| Crystal | System | Method | Largest force drawing SiCl back toward the surface [eV/Å] | Vertical displacement of SiCl at maximum force [Å] | off-normal angle of the SiCl trajectory as it gets clear of the surface [deg] | E∥ of SiCl as it clears the surface [eV] | Rovibrational kinetic energy of SiCl as it clears the surface [eV] | E_kin of the slab at the instant the ejected SiCl clears the surface [eV] |
|---|---|---|---|---|---|---|---|---|
| silicon (100) (clean p(2×2) asymmetric-dimer starting surface, HCl uptake 1.7 nm⁻²) | recoil ejection of SiCl from the surface, single 9.443 eV recoil event, entire SiCl fragment knocked perpendicularly away from the surface, initially held by 3 Si–Si bonds with its Si atom 1.94 Å lower than the highest atom, lateral cell area 1.18 nm², 0 K | r2SCAN molecular dynamics | 4.69 | 1.09 | 44 | 0.28 | 0.46 | 0.95 |